FeCo2Ni5 (No. 10) by DFT-PBEsol -> mixing enthalpy with respect to P2/m Co3Ni5 and P2/m Fe3Ni5 -1.727 meV atom⁻¹, νH 0.290, aggregate compressional wave velocity VP 6.404 km s⁻¹, shear sound speed (polycrystalline) 3.480 km s⁻¹, ΘD (elastic) 528.1 K